First-principles data

Ta_Mo in free-standing monolayer 2H-MoS2 under 2% biaxial tensile strain by HSE06 (remark: not checked against measurements) → E_f (q = 0) relative to bcc Ta and bcc Mo -0.63 eV